Computed values

formula, method, remark, energy per atom to add monolayer 3 from the unstrained bulk metal [eV]
W grown pseudomorphically on Au(100), RPBE, the same calculation in r2SCAN+rVV10 missed its lab check on wetting; a stack has a lower form in a 2×2 cell; a layer relaxed to another structure in this method, 0.67
pseudomorphic Mo on Fe(100), RPBE, the same calculation in r2SCAN+rVV10 missed its lab check on wetting; a layer relaxed to another structure in this method, 0.39
pseudomorphic platinum on a bare ZrN (100) surface, PBEsol, the same calculation in r2SCAN+rVV10 missed its lab check on wetting, -0.03
coherent epitaxial Ti layer on clean c-TaN(100), PBEsol, "the same calculation in r2SCAN+rVV10 missed its lab check on wetting; a layer relaxed to another structure in this method; a soft, vacancy-free slab, unlike the real crystal; the slab's layers can slide, which moves energies by 0.2 eV", 0.14
Cu grown pseudomorphically on Au(110), PBEsol, "the same calculation in r2SCAN+rVV10 missed its lab check on wetting; two layers have merged into one denser, buckled layer", -0.08
Mo grown pseudomorphically on Pd(100), RPBE, the same calculation in r2SCAN+rVV10 missed its lab check on wetting; the slab's magnetism may be an artefact, 0.50
Ru grown pseudomorphically on Ag(110), r²SCAN+rVV10, "this method missed its lab check on wetting; the program warned about an electronic state; two layers have merged into one denser, buckled layer", 0.42
Ir grown pseudomorphically on Au(110), r²SCAN+rVV10, "this method missed its lab check on wetting; two layers have merged into one denser, buckled layer", 0.56